Calculated properties

amorphous gallium-zinc oxide (1:1 Ga:Zn), Zn atom (bonded to 5 O; to 4 O without the defect; 3.60 Å from the defect) at interstitial H (charge -1; as H on metal; nearest metals Ga at 1.6 Å, Zn at 1.7 Å, Zn at 2.7 Å, Ga at 2.7 Å and Ga at 3.2 Å); r2SCAN meta-GGA (remark: not checked against measurements; a learned potential made the glass; usually not the lowest form at this charge; includes a lasting rearrangement of the glass; without the cell's charged background, about 0.2 eV higher per unit of positive charge; with the core hole its sign may differ); initial-state chemical shift of the Zn 1s binding energy from its mean in the defect-free film: -0.51 eV; defect-induced initial-state shift in the Zn 1s binding energy of the same atom: -0.51 eV